Relaxed structures from a DFT study of MoO2Cl2 adsorbed on Si-terminated tetragonal MoSi2(112) precovered with 6.5 CH3 per nm²

They can include metastable forms and reference structures, such as a clean host or a free molecule. Learned potentials proposed many of the starting structures, and made any amorphous part.

A slab (C8Cl2H24Mo25O2Si60), relaxed in rev-vdW-DF2 with the first 48 atoms held:
121
Lattice="12.8556 0 0 -3.222 9.6417 0 0 0 25" pbc="T T F"
Si 3.178 3.18 6
Si 9.606 3.18 6
Si -0.039 6.394 6
Si 6.389 6.394 6
Si 3.172 9.608 6
Si 9.6 9.608 6
Si 5.609 2.397 6.673
Si 12.036 2.397 6.673
Si 2.392 5.611 6.673
Si 8.82 5.611 6.673
Si -0.825 8.825 6.673
Si 5.603 8.825 6.673
Mo 1.581 1.583 7.321
Mo 8.009 1.583 7.321
Mo 4.793 4.797 7.321
Mo 11.22 4.797 7.321
Mo 1.576 8.011 7.321
Mo 8.004 8.011 7.321
Si 3.982 0.769 7.968
Si 10.41 0.769 7.968
Si 0.765 3.983 7.968
Si 7.193 3.983 7.968
Si 3.977 7.197 7.968
Si 10.404 7.197 7.968
Si 3.196 3.199 8.641
Si 9.624 3.199 8.641
Si -0.02 6.413 8.641
Si 6.407 6.413 8.641
Si 3.191 9.627 8.641
Si 9.619 9.627 8.641
Mo 5.597 2.385 9.289
Mo 12.024 2.385 9.289
Mo 2.38 5.599 9.289
Mo 8.808 5.599 9.289
Mo -0.836 8.813 9.289
Mo 5.591 8.813 9.289
Si 1.57 1.571 9.937
Si 7.997 1.571 9.937
Si 4.781 4.785 9.937
Si 11.209 4.785 9.937
Si 1.564 7.999 9.937
Si 7.992 7.999 9.937
Si 4 0.787 10.609
Si 10.428 0.787 10.609
Si 0.784 4.001 10.609
Si 7.212 4.001 10.609
Si 3.995 7.215 10.609
Si 10.423 7.215 10.609
Mo 3.188 3.185 11.231
Mo 3.169 9.611 11.202
Mo 9.6 9.634 11.209
Mo 9.627 3.174 11.301
Mo -0.026 6.407 11.258
Mo 6.461 6.448 11.272
Si 5.581 2.418 11.834
Si 12.046 2.357 11.939
Si 2.427 5.572 11.883
Si 5.582 8.82 11.924
Si -0.877 8.877 11.896
Si 8.81 5.618 12.019
Si -1.546 4.777 12.493
Si 7.951 1.524 12.563
Si 8.104 8.111 12.608
Si 1.633 1.613 12.707
Si 1.564 8.01 12.665
Mo 4.02 0.784 13.124
Mo 0.808 4.003 13.134
Si 4.522 4.557 13.078
Mo -2.348 7.244 13.131
Mo 3.98 7.201 13.141
Mo 10.362 0.83 13.245
Mo 7.216 3.914 13.171
Si 6.149 6.247 13.701
Si -0.029 6.369 13.823
Si 9.653 3.273 13.861
Si 3.029 9.545 13.975
Si 5.616 2.323 14.331
Si 2.994 3.017 14.326
Si -0.4 2.03 14.45
Si 2.309 5.822 14.525
Si -0.584 8.775 14.509
Si 9.366 9.172 14.452
O 9.241 0.03 14.833
Si 10.513 5.392 14.776
Mo 7.964 1.657 15.081
H 7.611 4.522 15.089
C 7.125 5.555 15.156
Si 4.939 8.357 15.205
H 7.969 6.223 15.382
O 3.642 9.478 15.632
H 6.448 5.449 16.014
H 2.005 1.782 16.175
C 2.744 2.593 16.175
C -0.472 2.43 16.312
C 8.893 8.859 16.28
C 2.267 5.917 16.428
H 8.665 7.793 16.423
C -0.382 8.651 16.404
Cl 6.085 2.68 16.502
H -0.007 3.405 16.503
H 3.655 2.206 16.643
H 11.335 2.441 16.64
H 0.693 8.747 16.629
H 8.024 9.455 16.594
C 10.721 5.299 16.663
H 2.239 6.981 16.711
H 2.345 3.413 16.781
H -0.76 7.705 16.815
H 0.052 1.676 16.915
H 1.393 5.412 16.864
H 3.179 5.477 16.858
C 5.459 7.773 16.911
H 9.74 9.095 16.943
H -0.889 9.483 16.913
H -1.081 5.293 16.974
H 6.521 7.508 16.978
H 10.222 4.41 17.074
H 10.248 6.203 17.079
Cl 9.078 1.942 17.213
H 4.863 6.912 17.244
H 5.277 8.615 17.597

A slab (C8Cl2H24Mo25O2Si60), relaxed in rev-vdW-DF2 with the first 48 atoms held:
121
Lattice="12.8556 0 0 -3.222 9.6417 0 0 0 25" pbc="T T F"
Si 3.178 3.18 6
Si 9.606 3.18 6
Si -0.039 6.394 6
Si 6.389 6.394 6
Si 3.172 9.608 6
Si 9.6 9.608 6
Si 5.609 2.397 6.673
Si 12.036 2.397 6.673
Si 2.392 5.611 6.673
Si 8.82 5.611 6.673
Si -0.825 8.825 6.673
Si 5.603 8.825 6.673
Mo 1.581 1.583 7.321
Mo 8.009 1.583 7.321
Mo 4.793 4.797 7.321
Mo 11.22 4.797 7.321
Mo 1.576 8.011 7.321
Mo 8.004 8.011 7.321
Si 3.982 0.769 7.968
Si 10.41 0.769 7.968
Si 0.765 3.983 7.968
Si 7.193 3.983 7.968
Si 3.977 7.197 7.968
Si 10.404 7.197 7.968
Si 3.196 3.199 8.641
Si 9.624 3.199 8.641
Si -0.02 6.413 8.641
Si 6.407 6.413 8.641
Si 3.191 9.627 8.641
Si 9.619 9.627 8.641
Mo 5.597 2.385 9.289
Mo 12.024 2.385 9.289
Mo 2.38 5.599 9.289
Mo 8.808 5.599 9.289
Mo -0.836 8.813 9.289
Mo 5.591 8.813 9.289
Si 1.57 1.571 9.937
Si 7.997 1.571 9.937
Si 4.781 4.785 9.937
Si 11.209 4.785 9.937
Si 1.564 7.999 9.937
Si 7.992 7.999 9.937
Si 4 0.787 10.609
Si 10.428 0.787 10.609
Si 0.784 4.001 10.609
Si 7.212 4.001 10.609
Si 3.995 7.215 10.609
Si 10.423 7.215 10.609
Mo 3.187 3.184 11.232
Mo 3.168 9.613 11.203
Mo 9.6 9.633 11.207
Mo 9.627 3.174 11.301
Mo -0.027 6.408 11.258
Mo 6.46 6.446 11.274
Si 5.582 2.419 11.835
Si 12.048 2.358 11.937
Si 2.427 5.573 11.885
Si 5.583 8.82 11.927
Si -0.878 8.878 11.892
Si 8.81 5.616 12.021
Si -1.545 4.776 12.489
Si 7.954 1.522 12.562
Si 8.104 8.107 12.603
Si 1.633 1.617 12.721
Si 1.563 8.016 12.662
Mo 4.014 0.789 13.128
Mo 0.809 4.008 13.137
Si 4.525 4.562 13.065
Mo -2.348 7.242 13.131
Mo 3.982 7.205 13.14
Mo 10.37 0.829 13.241
Mo 7.219 3.91 13.173
Si 6.146 6.241 13.703
Si -0.038 6.383 13.818
Si 9.661 3.269 13.863
Si 3.029 9.546 13.974
Si 5.617 2.318 14.331
Si 3.01 3.05 14.33
Si 9.35 9.162 14.45
Si -0.38 2.021 14.453
Si 2.272 5.884 14.528
Si -0.646 8.821 14.502
O 9.246 0.03 14.833
Si 10.536 5.379 14.775
Mo 7.97 1.652 15.078
H 7.607 4.509 15.09
C 7.12 5.542 15.158
Si 4.944 8.354 15.201
H 7.964 6.208 15.388
O 3.65 9.473 15.63
H 6.443 5.432 16.016
C 2.915 2.905 16.24
C -0.383 2.322 16.333
C 8.868 8.837 16.273
C 2.184 6.017 16.427
H 8.701 7.76 16.419
C -0.495 8.751 16.402
Cl 6.086 2.626 16.505
H -0.173 3.377 16.55
H 3.136 1.881 16.567
H 1.932 3.206 16.61
H 7.959 9.383 16.559
H 3.662 3.565 16.699
C 10.788 5.269 16.656
H 2.085 7.086 16.675
H 0.572 8.823 16.664
H 0.39 1.71 16.818
H 11.494 2.056 16.757
H -0.923 7.838 16.838
H -1.024 5.446 16.95
H 1.335 5.468 16.859
H 3.108 5.65 16.895
C 5.462 7.771 16.909
H -0.999 9.619 16.853
H 6.517 7.48 16.975
H 9.68 9.132 16.953
H 10.448 4.304 17.055
H 10.175 6.07 17.102
Cl 9.11 1.991 17.189
H 4.846 6.928 17.251
H 5.303 8.623 17.589

A slab (C8Cl2H24Mo25O2Si60), relaxed in rev-vdW-DF2 with the first 48 atoms held:
121
Lattice="12.8556 0 0 -3.222 9.6417 0 0 0 25" pbc="T T F"
Si 3.178 3.18 6
Si 9.606 3.18 6
Si -0.039 6.394 6
Si 6.389 6.394 6
Si 3.172 9.608 6
Si 9.6 9.608 6
Si 5.609 2.397 6.673
Si 12.036 2.397 6.673
Si 2.392 5.611 6.673
Si 8.82 5.611 6.673
Si -0.825 8.825 6.673
Si 5.603 8.825 6.673
Mo 1.581 1.583 7.321
Mo 8.009 1.583 7.321
Mo 4.793 4.797 7.321
Mo 11.22 4.797 7.321
Mo 1.576 8.011 7.321
Mo 8.004 8.011 7.321
Si 3.982 0.769 7.968
Si 10.41 0.769 7.968
Si 0.765 3.983 7.968
Si 7.193 3.983 7.968
Si 3.977 7.197 7.968
Si 10.404 7.197 7.968
Si 3.196 3.199 8.641
Si 9.624 3.199 8.641
Si -0.02 6.413 8.641
Si 6.407 6.413 8.641
Si 3.191 9.627 8.641
Si 9.619 9.627 8.641
Mo 5.597 2.385 9.289
Mo 12.024 2.385 9.289
Mo 2.38 5.599 9.289
Mo 8.808 5.599 9.289
Mo -0.836 8.813 9.289
Mo 5.591 8.813 9.289
Si 1.57 1.571 9.937
Si 7.997 1.571 9.937
Si 4.781 4.785 9.937
Si 11.209 4.785 9.937
Si 1.564 7.999 9.937
Si 7.992 7.999 9.937
Si 4 0.787 10.609
Si 10.428 0.787 10.609
Si 0.784 4.001 10.609
Si 7.212 4.001 10.609
Si 3.995 7.215 10.609
Si 10.423 7.215 10.609
Mo 3.207 3.191 11.236
Mo 3.171 9.611 11.217
Mo 9.592 9.628 11.198
Mo 9.615 3.18 11.31
Mo 6.435 6.412 11.287
Mo -0.007 6.426 11.355
Si 5.611 2.385 11.823
Si 12.029 2.363 11.933
Si 2.386 5.615 11.916
Si -0.84 8.824 11.905
Si 5.596 8.825 11.949
Si 8.814 5.615 12.043
Si -1.564 4.781 12.509
Si 7.96 1.528 12.573
Si 1.587 8.033 12.629
Si 8.096 8.101 12.628
Si 1.549 1.563 12.652
Si 4.744 4.728 12.714
Mo 3.99 0.816 13.101
Mo 0.81 3.978 13.114
Mo 4.013 7.206 13.148
Mo -2.374 7.258 13.144
Mo 10.387 0.838 13.243
Mo 7.207 3.92 13.189
Si 6.254 6.385 13.738
Si 3.126 3.102 13.793
Si 9.651 3.282 13.879
Si -0.096 6.226 14.041
Si 2.958 9.511 13.975
Si 5.611 2.313 14.334
Si -0.399 2.115 14.496
Si 2.905 5.367 14.549
Si 9.248 9.237 14.478
Si -1.127 9.312 14.454
Si 10.373 5.441 14.784
O 9.212 0.073 14.867
Mo 7.933 1.662 15.087
H 7.519 4.458 15.109
C 7.084 5.519 15.189
Si 4.925 8.377 15.206
H 7.944 6.115 15.528
O 3.615 9.489 15.615
C 0.5 6.817 15.781
H 1.378 7.478 15.771
H 6.342 5.416 15.993
C 2.49 0.038 16.297
H -0.322 7.33 16.288
C 8.752 8.906 16.294
H 2.314 1.117 16.439
C -0.294 2.446 16.373
C 3.086 5.055 16.429
H 0.732 5.918 16.366
Cl 5.919 2.582 16.525
H 0.034 3.485 16.519
H 8.593 7.83 16.451
H 7.825 9.444 16.535
H 0.342 9.512 16.46
H 4.113 4.709 16.626
C 10.477 5.385 16.678
H 0.447 1.789 16.847
H 2.398 4.263 16.766
H 11.589 2.291 16.862
C 5.419 7.828 16.932
H -1.543 4.778 17.048
H 2.902 5.961 17.021
H 6.43 7.415 17.01
H -1.305 9.12 17.05
H 9.528 9.229 16.999
Cl 9.098 2.235 17.116
H 9.554 4.939 17.076
H 10.583 6.414 17.055
H 4.711 7.09 17.332
H 5.372 8.732 17.562

A slab (C8Cl2H24Mo25O2Si60), relaxed in rev-vdW-DF2 with the first 48 atoms held:
121
Lattice="12.8556 0 0 -3.222 9.6417 0 0 0 25" pbc="T T F"
Si 3.178 3.18 6
Si 9.606 3.18 6
Si -0.039 6.394 6
Si 6.389 6.394 6
Si 3.172 9.608 6
Si 9.6 9.608 6
Si 5.609 2.397 6.673
Si 12.036 2.397 6.673
Si 2.392 5.611 6.673
Si 8.82 5.611 6.673
Si -0.825 8.825 6.673
Si 5.603 8.825 6.673
Mo 1.581 1.583 7.321
Mo 8.009 1.583 7.321
Mo 4.793 4.797 7.321
Mo 11.22 4.797 7.321
Mo 1.576 8.011 7.321
Mo 8.004 8.011 7.321
Si 3.982 0.769 7.968
Si 10.41 0.769 7.968
Si 0.765 3.983 7.968
Si 7.193 3.983 7.968
Si 3.977 7.197 7.968
Si 10.404 7.197 7.968
Si 3.196 3.199 8.641
Si 9.624 3.199 8.641
Si -0.02 6.413 8.641
Si 6.407 6.413 8.641
Si 3.191 9.627 8.641
Si 9.619 9.627 8.641
Mo 5.597 2.385 9.289
Mo 12.024 2.385 9.289
Mo 2.38 5.599 9.289
Mo 8.808 5.599 9.289
Mo -0.836 8.813 9.289
Mo 5.591 8.813 9.289
Si 1.57 1.571 9.937
Si 7.997 1.571 9.937
Si 4.781 4.785 9.937
Si 11.209 4.785 9.937
Si 1.564 7.999 9.937
Si 7.992 7.999 9.937
Si 4 0.787 10.609
Si 10.428 0.787 10.609
Si 0.784 4.001 10.609
Si 7.212 4.001 10.609
Si 3.995 7.215 10.609
Si 10.423 7.215 10.609
Mo 3.185 3.181 11.239
Mo -0.033 6.398 11.209
Mo 6.418 6.419 11.232
Mo 3.173 9.621 11.204
Mo 9.622 3.177 11.29
Mo 9.607 9.631 11.283
Si 5.573 2.41 11.833
Si 12.051 2.399 11.908
Si 2.36 5.612 11.909
Si 8.797 5.618 11.901
Si 5.593 8.81 11.932
Si -0.811 8.772 12.049
Si 11.232 4.826 12.509
Si 1.618 8.017 12.542
Si 7.959 1.548 12.582
Si 1.641 1.649 12.68
Si 8.005 8.033 12.7
Si 4.684 4.687 12.925
Mo 7.223 3.983 13.137
Mo 4.013 7.206 13.125
Mo 4.078 0.828 13.167
Mo 10.395 0.808 13.238
Mo 0.771 4.06 13.155
Mo 10.401 7.179 13.189
Si 12.813 0.059 13.798
Si 9.592 3.246 13.816
Si 6.335 6.357 13.759
Si 3.091 9.528 13.893
Si 5.685 2.407 14.335
Si 2.977 3.027 14.31
Si 2.602 5.517 14.489
Si -0.657 5.739 14.488
Si -0.67 2.435 14.555
Si 8.575 5.945 14.566
O 9.327 0.082 14.874
H 3.405 0.405 15.057
Mo 7.989 1.725 15.146
H 0.763 8.304 15.161
Si -1.761 8.418 15.222
Si 5.036 8.387 15.164
C 0.021 9.027 15.524
O 3.704 9.535 15.536
H 1.947 1.681 16.113
C 2.65 2.526 16.139
C 12.033 2.27 16.44
C 8.457 5.614 16.438
C -0.689 5.652 16.399
C 2.663 5.814 16.378
Cl 6.047 2.779 16.51
H 2.536 6.893 16.56
H 0.246 9.241 16.584
H 11.64 1.279 16.702
H 3.558 2.205 16.666
H 2.181 3.334 16.71
H 7.479 5.164 16.66
H 3.666 5.533 16.737
H 11.311 3.005 16.82
H -0.135 4.776 16.755
H 9.219 4.885 16.752
H -1.716 5.611 16.786
H -0.202 6.545 16.823
H 9.171 8.574 16.848
H 0.142 2.433 16.936
H 5.607 6.655 16.91
C 5.553 7.75 16.857
C -2.588 8.572 16.921
H 1.919 5.267 16.966
H 8.572 6.528 17.033
H 6.541 8.165 17.109
Cl 8.938 1.833 17.33
H -2.276 9.521 17.386
H -2.285 7.76 17.6
H 4.839 8.109 17.614

A slab (C8Cl2H24Mo25O2Si60), relaxed in rev-vdW-DF2 with the first 48 atoms held:
121
Lattice="12.8556 0 0 -3.222 9.6417 0 0 0 30" pbc="T T F"
Si 3.178 3.18 6
Si 9.606 3.18 6
Si -0.039 6.394 6
Si 6.389 6.394 6
Si 3.172 9.608 6
Si 9.6 9.608 6
Si 5.609 2.397 6.673
Si 12.036 2.397 6.673
Si 2.392 5.611 6.673
Si 8.82 5.611 6.673
Si -0.825 8.825 6.673
Si 5.603 8.825 6.673
Mo 1.581 1.583 7.321
Mo 8.009 1.583 7.321
Mo 4.793 4.797 7.321
Mo 11.22 4.797 7.321
Mo 1.576 8.011 7.321
Mo 8.004 8.011 7.321
Si 3.982 0.769 7.968
Si 10.41 0.769 7.968
Si 0.765 3.983 7.968
Si 7.193 3.983 7.968
Si 3.977 7.197 7.968
Si 10.404 7.197 7.968
Si 3.196 3.199 8.641
Si 9.624 3.199 8.641
Si -0.02 6.413 8.641
Si 6.407 6.413 8.641
Si 3.191 9.627 8.641
Si 9.619 9.627 8.641
Mo 5.597 2.385 9.289
Mo 12.024 2.385 9.289
Mo 2.38 5.599 9.289
Mo 8.808 5.599 9.289
Mo -0.836 8.813 9.289
Mo 5.591 8.813 9.289
Si 1.57 1.571 9.937
Si 7.997 1.571 9.937
Si 4.781 4.785 9.937
Si 11.209 4.785 9.937
Si 1.564 7.999 9.937
Si 7.992 7.999 9.937
Si 4 0.787 10.609
Si 10.428 0.787 10.609
Si 0.784 4.001 10.609
Si 7.212 4.001 10.609
Si 3.995 7.215 10.609
Si 10.423 7.215 10.609
Mo 3.188 9.635 11.244
Mo 9.606 9.618 11.207
Mo 3.204 3.206 11.255
Mo 9.628 3.198 11.266
Mo -0.025 6.405 11.26
Mo 6.426 6.413 11.299
Si 5.616 2.409 11.874
Si 12.039 2.365 11.905
Si 2.404 5.608 11.877
Si 5.615 8.841 11.882
Si -0.858 8.856 11.88
Si 8.816 5.609 12.01
Si -1.558 4.756 12.542
Si 7.996 1.577 12.729
Si 1.552 8.018 12.73
Si 8.082 8.074 12.698
Si 1.557 1.533 12.771
Si 4.756 4.792 12.754
Mo 3.996 0.794 13.116
Mo 0.819 3.991 13.119
Mo -2.35 7.233 13.135
Mo 3.971 7.242 13.104
Mo 10.423 0.815 13.156
Mo 7.184 3.957 13.16
Si 3.168 3.148 13.829
Si -0.004 6.36 13.832
Si 6.25 6.535 13.805
Si 3.129 9.597 13.813
Si 9.593 3.16 13.864
Si -0.436 2.07 14.446
Si 9.401 9.237 14.432
Si 5.642 2.347 14.488
Si 2.412 5.714 14.501
Si -0.723 8.851 14.486
Si 5.462 9.028 14.522
Si 10.307 5.351 14.725
H 7.38 4.454 15.139
C 7.006 5.536 15.237
H 7.875 6.078 15.638
H 6.222 5.471 16.008
C -0.246 2.403 16.323
C 8.95 8.887 16.265
C 5.646 2.36 16.394
C 2.453 5.642 16.406
H 8.656 7.832 16.361
C -0.448 8.777 16.376
C 5.346 8.972 16.43
H -0.134 3.482 16.491
H 0.632 8.638 16.549
C 10.601 5.213 16.603
H 8.118 9.512 16.611
H 0.677 1.912 16.673
H 3.485 5.453 16.742
H 4.378 8.557 16.746
H 2.491 0.096 16.836
H 8.678 0.345 16.846
H 5.005 1.558 16.789
H 6.671 2.217 16.772
H 5.27 3.322 16.778
H 1.799 4.857 16.814
H 2.14 6.617 16.815
H 11.766 2.03 16.922
H -1.211 5.456 16.854
H -1 7.967 16.874
H 6.148 8.348 16.852
H 9.807 9.054 16.934
H 10.359 4.22 17.005
H 9.966 5.963 17.103
Cl 9.607 7.627 19.819
O -0.226 8.392 20.722
Mo -1.598 7.648 21.384
O -1.192 6.058 21.798
Cl -2.282 8.777 23.221

A slab (C8H24Mo24Si60), relaxed in rev-vdW-DF2 with the first 48 atoms held:
116
Lattice="12.8556 0 0 -3.222 9.6417 0 0 0 25" pbc="T T F"
Si 3.178 3.18 6
Si 9.606 3.18 6
Si -0.039 6.394 6
Si 6.389 6.394 6
Si 3.172 9.608 6
Si 9.6 9.608 6
Si 5.609 2.397 6.673
Si 12.036 2.397 6.673
Si 2.392 5.611 6.673
Si 8.82 5.611 6.673
Si -0.825 8.825 6.673
Si 5.603 8.825 6.673
Mo 1.581 1.583 7.321
Mo 8.009 1.583 7.321
Mo 4.793 4.797 7.321
Mo 11.22 4.797 7.321
Mo 1.576 8.011 7.321
Mo 8.004 8.011 7.321
Si 3.982 0.769 7.968
Si 10.41 0.769 7.968
Si 0.765 3.983 7.968
Si 7.193 3.983 7.968
Si 3.977 7.197 7.968
Si 10.404 7.197 7.968
Si 3.196 3.199 8.641
Si 9.624 3.199 8.641
Si -0.02 6.413 8.641
Si 6.407 6.413 8.641
Si 3.191 9.627 8.641
Si 9.619 9.627 8.641
Mo 5.597 2.385 9.289
Mo 12.024 2.385 9.289
Mo 2.38 5.599 9.289
Mo 8.808 5.599 9.289
Mo -0.836 8.813 9.289
Mo 5.591 8.813 9.289
Si 1.57 1.571 9.937
Si 7.997 1.571 9.937
Si 4.781 4.785 9.937
Si 11.209 4.785 9.937
Si 1.564 7.999 9.937
Si 7.992 7.999 9.937
Si 4 0.787 10.609
Si 10.428 0.787 10.609
Si 0.784 4.001 10.609
Si 7.212 4.001 10.609
Si 3.995 7.215 10.609
Si 10.423 7.215 10.609
Mo 3.193 3.201 11.234
Mo 3.181 9.63 11.239
Mo 9.603 9.621 11.214
Mo 9.624 3.2 11.262
Mo -0.026 6.406 11.255
Mo 6.422 6.404 11.301
Si 5.672 2.347 11.828
Si 12.047 2.362 11.928
Si 2.392 5.585 11.895
Si -0.865 8.857 11.895
Si 5.605 8.857 11.88
Si 8.812 5.617 11.988
Si 1.614 1.611 12.604
Si -1.556 4.753 12.566
Si 4.742 4.911 12.626
Si 1.539 8.009 12.735
Si 8.071 8.087 12.741
Si 7.976 1.567 12.776
Mo 3.969 0.783 13.137
Mo 10.415 0.822 13.143
Mo -2.371 7.231 13.125
Mo 3.96 7.259 13.089
Mo 0.829 3.986 13.156
Mo 7.195 3.979 13.161
Si 9.582 3.152 13.84
Si -0.052 6.364 13.825
Si 6.236 6.591 13.824
Si 3.065 9.62 13.849
Si 5.069 2.904 14.052
Si -0.552 2.144 14.5
Si 2.724 2.837 14.5
Si 2.32 5.823 14.491
Si -0.804 8.875 14.497
Si 5.399 9.065 14.511
Si 9.424 9.308 14.459
Si 10.097 5.364 14.682
H 7.283 4.459 15.186
C 6.899 5.533 15.272
H 7.709 6.07 15.785
H 6.038 5.44 15.955
H 8.428 7.85 16.238
C 8.879 8.851 16.247
C -0.748 2.464 16.39
C 2.651 2.469 16.375
C 2.379 5.947 16.396
C -0.481 8.609 16.37
C 5.306 9.085 16.421
H 0.609 8.604 16.523
H 1.852 1.75 16.593
H -0.343 3.455 16.638
C 10.255 5.295 16.582
H 8.135 9.553 16.643
H 3.606 2.031 16.703
H 11.051 2.416 16.688
H 2.324 7.016 16.657
H -0.901 7.655 16.719
H 8.652 0.474 16.789
H 3.338 5.561 16.775
H 4.334 8.698 16.763
H -1.54 5.233 16.866
H 1.554 5.417 16.895
H 6.104 8.469 16.861
H 9.736 8.828 16.937
H -0.196 1.72 16.98
H 2.451 3.376 16.96
H 9.729 4.434 17.02
H 9.85 6.225 17.009
H -0.894 9.421 16.985
